formula; symmetry; system; theory; remark; result
Al2AsSb; P3m1; (11-20) surface, 4.2 Å film; PET-OMat-S (machine-learned potential); -; E_surf 0.45 J m-2
InB3N4; P-43m; -; r2SCAN+D3(BJ); -; m_e* 0.84 m_e
ZrNi₄As₂; P4₂/mnm, #136; -; LAK; -; calculated bandgap 0.00 eV
In₃GaTe₂Se₂; P3m1, #156; -; HSE06@PBE; -; "calculated largest E_g near the Fermi energy 0.646 eV; calculated HOMO-LUMO gap 0.646 eV"
Sn5SiGe6; P3m1; -; PBEsol+D3(BJ); -; enthalpy of formation 0.10 eV per atom
Ta₄N₅; I4/m, #87; neutral vacant nitrogen site (Va_N) (5-fold site), 36-atom cell; DFT (PBEsol); -; density of states within about 0.4 eV of the Fermi energy 0.244 states/eV per atom
Ga₄P₂AsSb; Amm2, #38; germanium-for-arsenic substitution (Ge_As), 1 in 4; DFT (PBE); -; calculated HOMO-LUMO gap 0.000 eV
Sc2AlInO6; R3; -; DFT (PBE); -; V/N 11.3 A^3/atom
YBr; P-3m1; -; r2SCAN+SOC; -; "density of states within about 0.2 eV of the Fermi energy 1.384 states/eV per atom; mean carrier speed at the Fermi energy 2.007 10⁵ m/s"
MgZn3O4; Amm2; (010) surface, 3.9 Å film; rigid-ion Morse (force field); -; E_surf 3.05 J m-2
PbZnO₂; P4mm, #99; 2D sheet, 1 layer; hybrid DFT (HSE06); -; calculated bandgap 2.95 eV
Fe₂PtNi; Pmmm, #47; -; SevenNet-l3i5 (machine-learned potential); "doubtful: it relaxed to a cell whose proportions differ from the given one's by over 8%; without LO-TO splitting"; highest-frequency Γ mode without LO–TO splitting 281 cm-1